Calculated properties

## amorphous InGaZnO4 of low density (5.53 g/cm³), O atom (neighbours In at 2.12 Å (which has 4 O), In at 2.13 Å (5 O), In at 2.16 Å (5 O), Zn at 2.29 Å (4 O); 2.56 Å from the defect) at interstitial H (charge -1; as H on metal; nearest metals Zn at 1.6 Å, In at 2.0 Å, Zn at 3.2 Å, Zn at 3.3 Å and In at 3.7 Å)
DFT-r2SCAN results
remark: not checked against measurements; a learned potential made the glass; usually not the lowest form at this charge; without the cell's charged background, about 0.2 eV higher per unit of positive charge; with the core hole its sign may differ
ΔE<sub>B</sub>(O 1s, initial state) with respect to the pristine-film O average: -0.51 eV
initial-state oxygen 1s core-electron binding energy minus that of the same atom without the defect: -0.74 eV

## a-InGaZnO (In:Ga:Zn = 2:2:1), O atom (bonded to 2 In, 1 Ga and 1 Zn; 3.62 Å from the defect) at interstitial H (charge -1; as a hydroxyl; nearest metals Zn at 2.3 Å, Ga at 2.4 Å, Ga at 2.4 Å, In at 2.8 Å and In at 2.9 Å)
DFT-r2SCAN results
remark: not checked against measurements; a learned potential made the glass; it may ionize in a larger cell; metals trap two of the electrons, and in HSE06 such forms are almost never as stable as charge +1; without the cell's charged background, about 0.2 eV higher per unit of positive charge; with the core hole its sign may differ
ΔE<sub>B</sub>(O 1s, initial state) with respect to the pristine-film O average: 0.22 eV
initial-state oxygen 1s core-electron binding energy minus that of the same atom without the defect: 0.07 eV